Simulation summary

A vacancy of Si next to interstitial H in alpha-quartz SiO2 (P3221) (charge +1, spin 1, about C1 symmetry, nucleus: O with 1 O at 1.21 Å, part of the defect and with the most spin) was studied in DFT-HSE06, where its net p spin on the atom (in its PAW sphere) equals 0.841 electrons.